First-principles data

r²SCAN shifted to the HSE06 gap predicts that Mg2K2CsF7 (I4/mmm) has a refractive index n (λ → ∞) of 1.45, an ε∞ of 2.11, a refractive index n (λ = 589 nm) of 1.46, a long-wavelength Δn of 0.000, a birefringence at a wavelength of 589 nm of 0.000 and an Abbe's number of 100. DFT-r2SCAN gives Cu2NaTe2 (P-3m1) a volume per atom of 23.6 Å³ per atom. r²SCAN+U shifted to the HSE06 gap predicts that UCs2TeI5 (I4mm) has a refractive index for 589 nm light polarised normal to the c axis of 2.12 and a RI at 589 nm (along c) of 2.37. r²SCAN+U predicts that KBaVF6 (P3m1) has an unsigned quadrupole coupling constant (QCC) of Ba of 20.4 MHz, a highest Ba NQR frequency of 10.2 MHz, a vanadium electric field gradient (Vzz) of 9.30 ×10²¹ V/m², a η of the EFG at V of 0.00, an unsigned quadrupole coupling constant (QCC) of V of 11.7 MHz and a highest V NQR frequency of 2.51 MHz. r²SCAN+rVV10 gives Sr3SnS4 (Pmm2) a number of 5s electrons per tin atom in filled states of 1.9, a VBM-referenced center of mass of the occupied Sn 5s partial DOS of -5.77 eV, a number of 5p electrons per tin atom in filled states of 1.7, a number of 3p electrons per sulfur atom in filled states of 5.2 and a VBM-referenced center of mass of the occupied S 3p partial DOS of -2.71 eV. DFT-r2SCAN gives MgMoPd6 (P4/mmm) a 4d-projected local density of states at the Fermi level per eV per molybdenum atom of 1.39 and a 4d-projected local density of states at the Fermi level per eV per palladium atom of 0.15. r²SCAN+rVV10 gives Ir2RhBa8 (C2/m) a total magnetic moment per atom of 0.06 μB/atom. r²SCAN+U+rVV10 gives SrCa2MnCl8 (P2/m) an enthalpy of formation of -2.45 eV/atom.